Crystal; Symmetry; Case; Theory; Remark; Substitutional energy [eV]
AgCu; R-3m; cadmium-on-copper substitution, 1/16 substitution; r2SCAN; -; -0.40
Sr3CaAl8; P3m1; lanthanum-on-strontium substitution (next to 12 Al and 4 Sr), 1/9 substitution; mBEEF; -; -0.82
K2CdTiO4; I-4; vanadium-on-titanium substitution, 1/4 substitution; PBEsol; doubtful: it relaxed to a cell whose proportions differ from the given one's by over 8%; 2.29
wurtzite-derived zinc silicon nitride; -; indium-on-silicon substitution, 1/8 substitution; MACE-MPA-0 (machine-learned potential); -; 4.55
Y2IrPd3Ga4; P-4m2; silver-on-iridium substitution, 1/4 substitution; PET-OMat-S (machine-learned potential); -; 0.96
ZrS; P4/nmm; La substituting for Zr, 1 in 16; PBEsol; -; -0.37
Y8C3NSe4; R-3m; P substituting for Se (site 1 of 2), 1 in 8; HSE06; -; 1.06
TiAu4; C2/m; ruthenium-on-titanium substitution, 1/6 substitution; PBEsol; -; 3.25
Ta2Nb4As3P3; C2; silicon-on-phosphorus substitution (next to 3 Nb and 3 Ta), 1/9 substitution; PBEsol; -; 1.47
MoPtNi4; F-43m; zinc-on-nickel substitution, 1/16 substitution; r2SCAN; -; -0.10
delafossite cuprous aluminate; R-3m; beryllium-on-aluminum substitution, 1/7 substitution; r2SCAN; -; 2.94
MnZnTi2O6; R3; In substituting for Zn, 1 in 4; HSE06; doubtful: it includes the strain energy of another functional's geometry; 1.68
Ca2Ni6GeC; R-3m; cobalt-on-nickel substitution, 1/24 substitution; r2SCAN; -; 0.60
trichromium silicide; Pm-3n; iridium-on-chromium substitution, 1/24 substitution; AM05; doubtful: it includes the strain energy of another functional's geometry; 0.63
Hf5Se7Te3; P3m1; niobium-on-hafnium substitution (site 5 of 5), 1/15 substitution; BEEF-vdW; doubtful: it includes the strain energy of another functional's geometry; 1.70
Mo9PtNiCu; P4mm; tungsten-on-molybdenum substitution (next to 8 Mo and 4 Ni), 1/36 substitution; r2SCAN; -; 0.11